Simulation summary

According to AK13, CsAuZnTe2 (Cmme) has a ⟨ε_∞⟩ of 5.101 and a zero-frequency electronic refractive index (directional average) of 2.259.

At the r2SCAN meta-GGA level, rhombohedral K₂SrSnCl₆ (R3) shows an a of 7.666 angstrom and a c of 19.23 angstrom.